First-principles data

## wurtz-kesterite Ag<sub>2</sub>CdSnS<sub>4</sub>
r2SCAN+rVV10 results
electron density-of-states effective mass: 0.14 mₑ
N<sub>C</sub> (300 K): 1.3e+18 per cm³
CB1–CB2 separation: 1.06 eV
valence-band hole effective mass: 1.3 mₑ
hole density-of-states effective mass: 1.6 mₑ
N<sub>V</sub> (300 K): 5.3e+19 per cm³

## Ca<sub>3</sub>Ni (space group Cmcm, no. 63)
r2SCAN+rVV10 results
ω<sub>p</sub>: 2.57 eV
√⟨v_F²⟩: 3.80 ×10⁵ m/s
interconnect figure of merit ρλ: 30.3 ×10⁻¹⁶ Ω m²
lowest Drude plasma frequency: 2.04 eV
largest intraband plasma frequency: 3.11 eV
product of resistivity and electron mean free path along the most favourable axis: 22.2 ×10⁻¹⁶ Ω m²

## YCuTe<sub>2</sub> (space group P3m1, no. 156)
r2SCAN+rVV10 shifted to the HSE06 gap results
n<sub>o</sub>(589 nm): 4.32
refractive index for 589 nm light polarised parallel to the c-axis: 4.86

## Cs<sub>3</sub>NpBr<sub>6</sub> (space group P2<sub>1</sub>/c, no. 14)
r2SCAN+rVV10 results
net magnetization: 0.40 μB/atom

## TaNbCrFe (space group P4mm, no. 99)
r2SCAN results
μ_Ta: -0.28 Bohr magnetons
μ_Nb: -0.33 Bohr magnetons
μ_Cr: 0.45 Bohr magnetons
μ_Fe: 1.68 Bohr magnetons

## C<sub>18</sub>H<sub>17</sub>N<sub>3</sub>O (space group P2<sub>1</sub>, no. 4)
r2SCAN+rVV10 results
oxygen electric field gradient (V<sub>zz</sub>): -12.8 ×10²¹ V/m²
EFG asymmetry parameter η at the O site: 0.83
abs(C<sub>Q</sub>) for O: 7.91 MHz
O NQR frequency ν<sub>NQR</sub> (highest line): 2.15 MHz

## C<sub>37</sub>H<sub>28</sub>O<sub>4</sub> (space group I-4, no. 82)
r2SCAN+rVV10 results
ab-plane hole mass: 15 mₑ
hole mass parallel to the c-axis: 4.8 mₑ

## CsScMo<sub>2</sub>O<sub>8</sub> (space group P-3m1, no. 164)
r2SCAN results
abs(C<sub>Q</sub>) for Sc: 3.51 MHz
Sc NQR frequency ν<sub>NQR</sub> (highest line): 0.753 MHz
molybdenum electric field gradient (V<sub>zz</sub>): 2.44 ×10²¹ V/m²
EFG asymmetry parameter η at the Mo site: 0.00
abs(C<sub>Q</sub>) for Mo: 1.30 MHz
Mo NQR frequency ν<sub>NQR</sub> (highest line): 0.389 MHz

## α-Cu(IO<sub>3</sub>)<sub>2</sub>
r2SCAN shifted to the HSE06 gap results
direct optical absorption onset E<sub>onset</sub> at 1 μm⁻¹: 3.75 eV
calculated onset–gap separation (E<sub>onset</sub> − E<sub>gap</sub>): 0.02 eV
direct optical absorption onset E<sub>onset</sub> at 10 μm⁻¹: 4.16 eV
coefficient of direct absorption for 589 nm light: 0.00 per μm
ideal PCE at 0.5 μm absorber thickness (direct transitions only): 0.4 %

## Sc<sub>3</sub>Te<sub>2</sub>Se (space group C2/m, no. 12)
r2SCAN results
remark: metallic, and in good metals electrons carry most of the heat
B/G ratio: 1.90
speed of sound (longitudinal): 4.71 km s⁻¹
S-wave velocity V<sub>S</sub>: 2.62 km s⁻¹
average acoustic velocity: 2.92 km s⁻¹
θ<sub>Debye</sub>: 302 K
minimum lattice thermal conductivity κ<sub>min</sub>: 0.67 W/m-K

## Cs<sub>2</sub>ZnTeS (space group P2<sub>1</sub>/m, no. 11)
r2SCAN+rVV10 results
formation energy from the elements: -1.11 eV atom⁻¹

## La<sub>3</sub>Bi<sub>5</sub>O<sub>12</sub> (space group I-43m, no. 217)
r2SCAN results
lanthanum electric field gradient (V<sub>zz</sub>): -14.0 ×10²¹ V/m²
EFG asymmetry parameter η at the La site: 0.00
abs(C<sub>Q</sub>) for La: 69.5 MHz
La NQR frequency ν<sub>NQR</sub> (highest line): 14.9 MHz

## Pb<sub>2</sub>CuO<sub>2</sub>Cl<sub>2</sub> (space group I4/mmm, no. 139)
r2SCAN+rVV10 results
m<sub>e</sub>* in the ab plane: 0.89 mₑ

## SrLaAuTe<sub>3</sub> (space group Cmcm, no. 63)
r2SCAN+rVV10 results
energy above the convex hull: 45 meV/atom
crystal binding energy relative to isolated atoms: 4.37 eV atom⁻¹
mass density: 6.95 g/cm³
formation enthalpy with spin-orbit coupling: -1.447 eV atom⁻¹

## RhIr (space group C2/m)
r2SCAN results
N(E<sub>F</sub>) including spin-orbit coupling: 1.28 per eV per atom
cohesive energy with SOC: 5.80 eV atom⁻¹

## Li2Cu2PaTe4 (space group C2/m)
r2SCAN+rVV10 results
in-plane electron effective mass: 4.1 mₑ
electron density-of-states effective mass: 6.5 mₑ
N<sub>C</sub> (300 K): 4.2e+20 per cm³
gap to the next-higher conduction band in the same spin channel: 0.02 eV
valence-band hole effective mass: 0.73 mₑ
in-plane hole effective mass m*<sub>h</sub>,∥: 0.71 mₑ

## Zr<sub>2</sub>AlSi<sub>3</sub> (space group Amm2, no. 38)
r2SCAN results
44 component of the elastic stiffness tensor in Voigt notation: 102 GPa
55 component of the elastic stiffness tensor in Voigt notation: 98.6 GPa
66 component of the elastic stiffness tensor in Voigt notation: 139 GPa

## Y<sub>4</sub>CuS<sub>2</sub> (space group Cmcm, no. 63)
r2SCAN results
abs(C<sub>Q</sub>) for S: 0.396 MHz
S NQR frequency ν<sub>NQR</sub> (highest line): 0.209 MHz

## La<sub>12</sub>InGa<sub>5</sub> (space group Immm, no. 71)
r2SCAN results
bulk resistivity times mean free path along the axis where the product is largest: 69.8 ×10⁻¹⁶ Ω m²

## VFe<sub>6</sub>Sn (space group P4/mmm, no. 123)
r2SCAN results
intensity reflection coefficient at 450 nm: 57 %
intensity reflection coefficient at 550 nm: 55 %
intensity reflection coefficient at 633 nm: 54 %
intensity reflection coefficient at 650 nm: 54 %

## Cu2Sn (space group P4/nmm)
r2SCAN results
bulk resistivity times mean free path along the axis where the product is largest: 10.4 ×10⁻¹⁶ Ω m²

## Rb<sub>2</sub>IrBr<sub>2</sub>Cl<sub>4</sub> (space group I4/mmm, no. 139)
r2SCAN+rVV10 results
bulk resistivity times mean free path along the axis where the product is largest: 58.0 ×10⁻¹⁶ Ω m²
spin polarization of the current: -100 %

## Zr4Pd3Pt (space group Pm)
r2SCAN results
density of states at the Fermi level: 0.71 per eV per atom

## La<sub>2</sub>Au<sub>4</sub>Ga<sub>3</sub>Al (space group P-4m2, no. 115)
r2SCAN results
intensity reflection coefficient at 450 nm: 48 %
intensity reflection coefficient at 550 nm: 57 %
intensity reflection coefficient at 633 nm: 55 %
intensity reflection coefficient at 650 nm: 55 %